DFT results

compound & space group & method & result \\
\hline
RuS₃Yb & Pnma, orthorhombic & GGA-PBEsol & heat of formation -1.08 eV atom⁻¹ \\
Al₂Ni₃PdSc₂ & P3m1, trigonal & GGA-PBEsol & computed bandgap energy 0.00 eV \\